Computed values

| compound | space group | method | remark | maximum zone-center phonon frequency (no LO-TO splitting) [1/cm] |
|---|---|---|---|---|
| ZnIr7 | Fm-3m | PBEsol | without LO-TO splitting | 217 |